We ran optB88-vdW//r²SCAN+rVV10 on the reaction [C4H9O3P]H* + MoCl5 → [C4H9O3P]MoCl4* + HCl at a full inhibitor layer of butylphosphonic acid (bound by BuPO3H2 → PC4H10O3* + ½ H2; 5.6 per nm²), less one molecule per cell, on bare TiN(100) slab (1.78 nm² cell) (remark: not checked against measurements; an unconfirmed saddle; the adsorbed precursor is ionized, so this holds only at about one per cell) and found that its activation barrier from the adsorbed state is 1.24 eV.
We ran ωB97M-V//r²SCAN+rVV10 on the reaction C3H9OSi* + H2 → C3H10OSi + H* at a full inhibitor layer of (dimethylamino)trimethylsilane (bound by SiMe3(NMe2) + H* → SiC3H9* + C2H7N; 2.7 per nm²) on amorphous Al<sub>2</sub>O<sub>3</sub> surface bearing 7.2 OH groups per nm² (1.11 nm² cell) (remark: r2SCAN+rVV10 missed its lab check on layers' densities and losses; one patch of a glass that a learned potential made; the slab has a lower form) and found that its activation barrier from the adsorbed state is 2.18 eV, its transition-state energy relative to the separated reactants is 2.05 eV, its ΔE<sub>rxn</sub> (separated reactants → adsorbed products) is 1.60 eV, its ΔE<sub>rxn</sub> (separated reactants → separated products) is 2.03 eV and its byproduct desorption energy, E<sub>des</sub> is 0.43 eV.
We ran HSE06-D3(BJ)//r²SCAN+rVV10 on the etch step *Hf + *OH + HF(g) → *Hf-F + H2O(g) (HF turning OH into H2O) on hydroxylated monoclinic HfO2(-111), with 2.3 terminal OH, 2.3 bridging OH and 2.3 H2O per nm² (1.31 nm² cell) (remark: not checked against measurements) and found that its activation energy from the adsorbed state is 0.16 eV, its transition-state energy relative to the separated reactants is -0.62 eV and its reverse activation barrier relative to the adsorbed products is 0.75 eV.
We ran ωB97M-V//r²SCAN+rVV10 on the etch step *Ga + *OH + HF(g) → *Ga-F + H2O(g) (HF turning OH into H2O, with its F going to Ga) on a-InGaZnO<sub>4</sub> surface, OH coverage 6.9 nm⁻² (1.16 nm² cell) (remark: not checked against measurements; one patch of a glass that a learned potential made; the barrier may be largely the molecule's release from another site; the surface is metastable, as it has a lower form) and found that its activation energy from the adsorbed state is 0.15 eV, its transition-state energy relative to the separated reactants is -0.64 eV, its reverse activation barrier relative to the adsorbed products is 0.41 eV and its overall barrier including desorption (largest rise from any state to a later one) is 0.71 eV.
When the reaction SnCl4 → SnCl3* + Cl* on Ge(100)-(2×1), with one H on each dimer atom (1.28 nm² cell) is calculated with r²SCAN+rVV10 (remark: this method missed its lab check on barriers; a lower path may exist), the activation barrier from the adsorbed state is 1.47 eV and the transition-state energy relative to the separated reactants is 1.02 eV.
When the reaction NH3(g) → NH2* + H* (dissociative adsorption; NH2 goes to the Ga atom and H to the N atom) at two top atoms that surface each other across a trough (bare Ga and bare N) on clean (10-10)-oriented GaN surface (1.32 nm² cell) is calculated with ωB97M-V//r²SCAN+rVV10 (remark: r2SCAN+rVV10 missed its lab check on barriers), the activation energy from the adsorbed state is 0.29 eV, the transition-state energy relative to the separated reactants is -1.33 eV and the reverse barrier height E<sub>b</sub>,rev is 0.38 eV.
When the reaction Si-H* + HfCp2Cl2 → Si-Cl* + HfH(C5H5)2Cl (HfCp2Cl2 = dichlorobis(cyclopentadienyl)hafnium) on H-passivated Si(100)-2×1 with each dimer atom bonded to one H (1.18 nm² cell) is calculated with rev-vdW-DF2//r²SCAN+rVV10 (remark: r2SCAN+rVV10 missed its lab check on barriers), the activation barrier from the adsorbed state is 1.27 eV and the transition-state energy relative to the separated reactants is 0.74 eV.
We ran RPBE//r²SCAN+rVV10 on the reaction O-MoOCl3* + H2O → O-MoCl3(OH)2* (addition across a double bond; following O-H* + MoOCl4 → O-MoOCl3* + HCl; the grafted Mo is bonded to one O of the surface) on silanol-terminated SiO<sub>2</sub>(101) in the α-cristobalite structure, α<sub>OH</sub> = 4.9 OH/nm² (single silanols only) (1.63 nm² cell) (remark: not checked against measurements; a higher saddle may lie on the way) and found that its activation energy from the adsorbed state is 1.64 eV, its transition-state energy relative to the separated reactants is 1.15 eV and its reverse barrier height E<sub>b</sub>,rev is 0.54 eV.
When the reaction P-O + NH3 → P-NH2 + H-O of one molecule with one P-O bond in borophosphosilicate glass with three B and two P to 14 Si (modelled as Si28B6P4O75) (mean over 3 typical bonds) is calculated with r²SCAN+rVV10 (remark: barely checked against measurements; the glass is a bond-switching model; probably about 0.2 eV too low, to judge by coupled cluster on molecules; at some sites a higher saddle may lie on the way; at some sites the H passes by way of another atom; at some sites it includes the molecule's move from another atom, where it may react more easily), the activation energy relative to the molecule's lowest-energy state next to the bond is 2.06 eV.
When the etch step (*Ge)2(*GeF)SiF + HF(g) → (*Ge)2SiF2 + *GeHF (HF breaking the Si-Ge dimer bond) on Si<sub>0.5</sub>Ge<sub>0.5</sub>(100)-2×1 capped with one F per dimer atom (at a site where one Si atom starts bonded to F at 1.59, Ge at 2.38, Ge at 2.39, Ge at 2.46 Å, 1.22 nm² cell) is calculated with rev-vdW-DF2//r²SCAN+rVV10 (remark: r2SCAN+rVV10 missed its lab check on barriers; one random arrangement of the alloy), the activation energy from the adsorbed state is 1.20 eV, the transition-state energy relative to the separated reactants is 0.85 eV and the transition-state energy relative to the final state, E<sub>TS</sub> − E<sub>FS</sub> is 2.34 eV.
When the etch step *Cu + *I → CuI(g) (the Cu is an adatom, and takes I from the terrace) on (111) surface of copper carrying 1.1 I per nm² on the terrace (0.88 nm² cell) is calculated with rev-vdW-DF2//r²SCAN+rVV10 (remark: not checked against measurements; a higher saddle may lie on the way), the forward activation energy is 0.04 eV, the reverse activation barrier relative to the adsorbed products is 0.12 eV and the overall barrier including desorption (largest rise from any state to a later one) is 2.58 eV.
We ran rev-vdW-DF2//r²SCAN+rVV10 on the reaction N (adatom) + Si (top layer) → N (top layer) + Si (adatom) (an adatom's exchange into the top layer) on clean Si(001)-2×1, strained by +3.0% in its plane (2.51 nm² cell) (remark: not checked against measurements; a bare dimer is flat rather than buckled in some state; its electronic state is in doubt; on this stretched face a flat dimer may be lower) and found that its activation energy barrier (E<sub>a</sub>) is 1.11 eV and its barrier for the back reaction out of an intermediate is 0.72 eV.
When the reaction MoO2Cl2 → MoOCl2* + O* on clean CoSi<sub>2</sub>(111) surface with Si-Co-Si trilayer termination (1.10 nm² cell) is calculated with r²SCAN+rVV10 (remark: this method missed its lab check on barriers; a higher saddle may lie on the way; other bonds change too; the adsorbed molecule has a nearly broken bond), the activation barrier from the adsorbed state is 0.97 eV.
We ran PBE0-D3(BJ) on r²SCAN+rVV10 geometries on the reaction Si-N + H2S → Si-SH + H-N of one molecule with one Si-N bond in amorphous SiN:H containing 20 at.% hydrogen (modeled as Si<sub>44</sub>N<sub>62</sub>H<sub>26</sub>) (at one 1.79 Å bond picked for a low transition state, for a low product and as typical, with the attacked Si bonded to 1 H and 3 N, and the leaving N to 1 H and 2 Si at angles of 109° and 136° to the bond) (remark: barely checked against measurements; the glass is a bond-switching model; probably about 0.2 eV too low, to judge by coupled cluster on molecules) and found that its activation energy relative to the molecule's lowest-energy state next to the bond is 0.22 eV.
We ran rev-vdW-DF2 on r²SCAN+rVV10 geometries on the reaction Si-H + H2 → Si-H + H2 of one molecule with one Si-H bond in amorphous H<sub>12</sub>Si<sub>108</sub> (a-Si:H, 10 at.% H) (at one 1.49 Å bond picked as typical, with the attacked Si bonded to 1 H and 3 Si, and the leaving H to 1 Si) (remark: barely checked against measurements; a learned potential made the glass; other bonds change too; probably about 0.2 eV too low, to judge by coupled cluster on molecules) and found that its activation energy relative to the molecule's lowest-energy state next to the bond is 2.20 eV.
We ran r²SCAN+rVV10 on the reaction Ru(chd)(CO)3 → Ru(chd)(CO)2* + CO* (Ru(chd)(CO)3 = tricarbonyl(1,3-cyclohexadiene)ruthenium) on bare Ru(0001) slab (1.01 nm² cell) (remark: this method missed its lab check on barriers) and found that its activation barrier from the adsorbed state is 0.16 eV and its transition-state energy relative to the separated reactants is -4.06 eV.
We ran rev-vdW-DF2//r²SCAN+rVV10 on the reaction CoCp(CO)2 → CoC7H5O2* (in which the surface's Si-N bond parts; CoCp(CO)2 = dicarbonyl(cyclopentadienyl)cobalt) on a-Si<sub>3</sub>N<sub>4</sub> with 4.3 NH<sub>2</sub>/nm² and 4.3 NH/nm² (1.16 nm² cell) (remark: r2SCAN+rVV10 missed its lab check on barriers; its edge-sharing tetrahedra may be unusually reactive; one patch of a glass that a learned potential made; the slab has a lower form) and found that its activation barrier from the adsorbed state is 1.41 eV and its transition-state energy relative to the separated reactants is 0.77 eV.
When the reaction SiH2* → SiH* + H* (decomposition of an adsorbed fragment; the group's H moves to a surface Si atom that is two bonds from its site) bridging the two atoms of one dimer (Si and Si) on otherwise clean Si(001)-2×1 with one C atom at the nearest like top-layer site not bonded to the site (2.36 nm² cell) is calculated with RPBE//r²SCAN+rVV10 (remark: r2SCAN+rVV10 missed its lab check on barriers; the path was followed in a higher electronic state), the activation energy barrier (E<sub>a</sub>) is 1.08 eV and the reverse barrier height E<sub>b</sub>,rev is 0.89 eV.
We ran r²SCAN+rVV10 on the reaction C5H7O2* + H* → Hacac at a full inhibitor layer of acetylacetone (enol) (bound by Hacac + OH* → C5H7O2* + H2O; 2.0 per nm²) on amorphous TiO<sub>2</sub> surface bearing 4.1 OH groups per nm² (1.46 nm² cell) (remark: this method missed its lab check on layers' densities and losses; a higher saddle may lie on the way; one patch of a glass that a learned potential made) and found that its kinetic barrier is 0.47 eV.
When the reaction Zr-O + NH3 → Zr-NH2 + H-O of one molecule with one Zr-O bond in amorphous phase of ZrO<sub>2</sub> (at one 2.02 Å bond picked as typical, with the attacked Zr bonded to 7 O, and the leaving O to 3 Zr at angles of 107° and 145° to the bond) is calculated with r²SCAN on r²SCAN+rVV10 geometries (remark: barely checked against measurements; a learned potential made the glass; other bonds change too; probably about 0.2 eV too low, to judge by coupled cluster on molecules; the search is unsure in glasses with a metal; includes the molecule's move from another atom, where it may react more easily; the attacked bond doesn't fully break), the activation energy relative to the molecule's lowest-energy state next to the bond is 1.02 eV.
We ran rev-vdW-DF2//r²SCAN+rVV10 on the reaction MoCp2H2 → C10H11Mo* + H* (by C-H scission; MoCp2H2 = bis(cyclopentadienyl)dihydridomolybdenum) on bare Mo(110) slab (1.12 nm² cell) (remark: r2SCAN+rVV10 missed its lab check on barriers; the adsorbed molecule has a nearly broken bond) and found that its activation barrier from the adsorbed state is 0.46 eV.
When the etch step CHF3(g) → CHF2 (near the surface, with no covalent bond to it) + F (on 1 Ni) (CHF3 breaking its C-F bond) on clean (100) surface of NiO (1.38 nm² cell) is calculated with r²SCAN+rVV10 (remark: not checked against measurements; its electronic state is in doubt; no Hubbard U), the activation energy from the adsorbed state is 2.44 eV, the transition-state energy relative to the separated reactants is 2.00 eV, the transition-state energy relative to the final state, E<sub>TS</sub> − E<sub>FS</sub> is 0.33 eV and the overall activation energy, taken as the largest climb from any state to a later one is 2.44 eV.
When the reaction H* + H* → H2(g) (recombinative desorption) at neighbouring atoms of two dimers in one row (Ge-H and Ge-H) on otherwise clean Ge(001) 2×1 surface with one substitutional B atom dimerised with the first atom (2.56 nm² cell) is calculated with HSE06-D3(BJ)//r²SCAN+rVV10 (remark: r2SCAN+rVV10 missed its lab check on barriers), the activation energy barrier (E<sub>a</sub>) is 1.69 eV and the E<sub>a</sub>,rev (from adsorbed products) is 0.68 eV.
When the reaction PH2* → PH* + H* (decomposition of an adsorbed fragment; the group's H moves to a surface As atom that is three or more bonds from its site, and its P atom bonds to a surface Ga atom that is two bonds from its site) at a threefold atom at the trench's edge and the dimer atom that it bears (Ga-PH2 and As-H) on otherwise clean GaAs(001)-β2(2×4) (2.55 nm² cell) is calculated with r²SCAN+rVV10 (remark: this method missed its lab check on barriers), the activation energy barrier (E<sub>a</sub>) is 0.99 eV and the reverse barrier height E<sub>b</sub>,rev is 0.19 eV.